[SevenNet-l3i5 (machine-learned potential)] Fe3Co3Ga2 (R-3m, no. 166) (remark: not the ground state): enthalpy of formation = -0.16 eV atom⁻¹
[PBEsol] Cd4S2SeTe (P3m1, no. 156), ordered, space group P3m1, 10% unlike pairs: enthalpy of formation = -0.53 eV atom⁻¹
[HSE06] beta-germanium(II) telluride: calculated energy band gap = 0.49 eV; vs experiment: GeTe (R3m): optical gap 0.8 eV (crystalline, approximate absorption edge, probably Burstein-shifted above the true gap)
[PW91] Ni2GeSi (Pmn2_1, no. 31): D(E) averaged from about 0.2 eV below to about 0.2 eV above EF = 0.259 states/eV per atom
[PBE] L12 Pd3Fe (Pm-3m, no. 221): volume per atom = 14.7 A^3/atom
[SevenNet-0 (machine-learned potential)] YCd3 (Fm-3m, no. 225): longitudinal sound velocity vl (polycrystalline) = 2.983 km/s, polycrystalline transverse sound velocity = 1.132 km/s, Debye temperature derived from elastic moduli = 133.8 K
[PBEsol+D3(BJ)] Mg3CdZn4O8 (Pm, no. 6) (remark: doubtful: it includes the strain energy of another functional's geometry): enthalpy of formation = -1.83 eV atom⁻¹
[r2SCAN] Ag2Cu3InSn2 (Pm, no. 6), (100) in-plane biaxial strain of +1%: calculated energy band gap = 0.00 eV